Computed values

* CrIr2 (C2/m): MACE-MPA-0 (machine-learned potential) average volume per atom 13.7 Å³/atom
* Sc3AgAl3Ge2 (P-62m): DFT (r2SCAN) density ρ 4.819 g/cm^3, average nearest-neighbor distance ⟨d_NN⟩ 2.679 Å, a-axis length 6.757 Å, lattice parameter c 4.086 Å, average Ag-site bond length (9 nearest neighbors) 2.693 Å
* Sc4AsP2Te (Cmmm): MACE-MPA-0 (machine-learned potential) lowest Γ-point phonon frequency excluding acoustic modes (imaginary reported as negative) 92.18 cm-1
* WAl2Cu (P4/mmm): DFT (r2SCAN) density ρ 8.860 g/cm^3, average nearest-neighbor distance ⟨d_NN⟩ 2.635 Å, a-axis length 2.724 Å, lattice parameter c 7.610 Å, average Al-site bond length (12 nearest neighbors) 2.714 Å
* SrCuGe (P6_3/mmc): hybrid DFT (HSE06) density of states within about 0.2 eV of the Fermi energy 0.466 states/eV per atom
* SmIrPt (Imma), fixed LaIrPt cell: DFT (r2SCAN) (remark: doubtful: the cell isn't fully relaxed) density of states within about 0.2 eV of the Fermi energy 1.716 states/eV per atom, DOS spin polarization near E_F 77.26 %, maximum local spin moment 5.565 Bohr magnetons
* Hg2Zn4TeSSe4 (C2): TASK hole effective mass (harmonic mean over directions) 0.306 m₀
* MgZnPtO4 (Imma): r2SCAN+D3(BJ)-ATM (remark: doubtful: it includes the strain energy of another functional's geometry) E_form -1.66 eV atom⁻¹
* magnesium gallium selenide (R-3m), fixed MgAl2Se4 cell: HSE06+D3 average nearest-neighbor distance ⟨d_NN⟩ 2.403 Å, average Ga-site bond length (4 nearest neighbors) 2.437 Å
* Cu2Ga2S3Se (Cm): vdW-DF-C09 calculated smallest direct gap 0.307 eV; vs lab value: CuGaS1.5Se0.5 (alloy, I-42d): optical gap = 2.14 eV (absorption)
* CaCuCN (P4/nmm): DFT (PBEsol) density of states within about 0.2 eV of the Fermi energy 0.358 states/eV per atom, Hill shear modulus 70.59 GPa, E_VRH 180.2 GPa, single-crystal elastic constant C11 195.2 GPa, single-crystal elastic constant C12 126.2 GPa, single-crystal elastic constant C13 67.55 GPa
* Al4BNP4 (R3m): HISS calculated bandgap 1.61 eV
* RhNiP (F-43m), fixed CuNiP cell: PBEsol+DMFT max. long-lived d moment (PM state) 0.055 Bohr magnetons, instantaneous d-shell moment (maximum over sites) 1.195 Bohr magnetons, quasi-particle mass in units of the bare band mass 1.172
* MgAlSiN3 (P2_1): hybrid DFT (HSE06) average volume per atom 10.5 Å³/atom
* CdInGaTe2S2 (P1): DFT (r2SCAN) (remark: without LO-TO splitting) highest optical phonon frequency at Γ 323 cm-1
* CaMg3Bi2N6 (P1): DFT (r2SCAN) average volume per atom 15.3 Å³/atom